Computed values

Cu6BiAsS8 (F-43m)
functional: DFT (LDA)
remark: doubtful: it includes the strain energy of another functional's geometry
enthalpy of mixing ΔH_mix from the P4̄3m end members Cu₃AsS₄ and Cu₃BiS₄: 12.18 meV/atom

Hf₃Se (Cmcm), (1 1 0) face, 10.1 Å thick film
functional: DFT (r2SCAN)
E_surf: 1.76 J/m^2

MgZnSn (Cmc2₁), substitutional Ga on the Zn site, 1 of 8 replaced
functional: hybrid DFT (HSE06)
electronic DOS in a window of about ±0.4 eV centered on the Fermi energy: 0.247 states/eV per atom

FeCo₂Al₃ (P4/mmm)
functional: GAM
electronic DOS in a window of about ±0.2 eV centered on the Fermi energy: 0.625 states/eV per atom
spin polarization near the Fermi level: -57.18 %
highest spin moment of any atom: 0.932 μB